Calculated properties

compound & symmetry & case & theory & remark & result \\
\hline
manganese ditelluride & #164 & Al-for-Mn substitution, 1 out of 9 & MS-B86bl & - & density of states N(E) averaged over approximately EF ± 0.4 eV 0.401 states/eV per atom; near-EF spin polarization 50.82 %; M_tot per cell 24.58 Bohr magnetons; largest atomic spin magnetic moment 3.514 Bohr magnetons \\
Sr2MnSi2O7 melilite & - & neutral vacancy on the Si sublattice, 48-atom supercell & HSE12s & - & calculated E_gap (HOMO-LUMO) 1.404 eV; M_tot per cell 16 Bohr magnetons; largest atomic spin magnetic moment 3.493 Bohr magnetons \\
BiSbSe2Cl2 & Pm & - & HSE06+D3(BJ) & - & bulk modulus B 24 GPa \\
AgAu3Sn & #15 & neutral vacancy on the Sn sublattice, 30-atom supercell & HSE06 hybrid DFT & - & density of states N(E) averaged over approximately EF ± 0.4 eV 0.253 states/eV per atom \\
ZrRuRh2 & P4/mmm & - & DFT (PBEsol) & - & density of states N(E) averaged over approximately EF ± 0.4 eV 0.996 states/eV per atom \\
rocksalt hafnium nitride & #225 & Ni-for-Hf substitution, 1 out of 16 & r2SCAN-L & - & density of states N(E) averaged over approximately EF ± 0.4 eV 0.290 states/eV per atom \\
VCdI4 & - & neutral antisite vanadium on the I sublattice (next to 1 Cd and 2 V) in a sheet, 36-atom supercell & HSE06 hybrid DFT & - & calculated max. energy gap near EF 1.750 eV; calculated E_gap (HOMO-LUMO) 1.750 eV; M_tot per cell 20 Bohr magnetons; largest atomic spin magnetic moment 2.822 Bohr magnetons \\
Nb6Mo5Ge & C2/m & Ta substituting for Mo (site 3 of 3), 1 in 10 & HISS & - & density of states N(E) averaged over approximately EF ± 0.4 eV 0.493 states/eV per atom \\
Co3Pd & #123 & neutral antisite Co on the Pd sublattice, 32-atom supercell & DFT (PBEsol) & - & density of states N(E) averaged over approximately EF ± 0.4 eV 1.103 states/eV per atom; near-EF spin polarization -66.16 %; M_tot per cell 44.96 Bohr magnetons; largest atomic spin magnetic moment 1.798 Bohr magnetons \\
HfWSi & #62 & - & PET-MAD-S 1.6 (machine-learned potential) & - & formation enthalpy -0.67 eV/atom \\
potassium tetrafluoropalladate(II) & #123 & O-for-F substitution, 1 out of 16 & r2SCAN+D3(BJ) & - & M_tot per cell 1 Bohr magnetons; largest atomic spin magnetic moment 0.560 Bohr magnetons \\
CrPt4 & #87 & - & r2SCAN meta-GGA & - & density of states N(E) averaged over approximately EF ± 0.4 eV 1.195 states/eV per atom; near-EF spin polarization 33.13 %; Voigt–Reuss–Hill shear modulus 70.76 GPa; E_VRH 192.8 GPa; C11 327.9 GPa; C12 181.5 GPa \\
MgPt2Ga & #194 & (11-20) surface, 10.6 Å thick layer & r2SCAN+SOC & doubtful: it includes the strain energy of another functional's geometry & E_surf 1.36 J/m2 \\
TiCoGe2 & #129 & (100) surface, 7.4 Å thick layer & r2SCAN+rVV10 & - & E_surf 2.00 J/m2 \\
InAlAsSb & Pmmn & - & WC & - & density of states N(E) averaged over approximately EF ± 0.4 eV 0.394 states/eV per atom \\
Pt5Ge & #12 & - & r2SCAN meta-GGA & - & formation enthalpy -0.20 eV/atom \\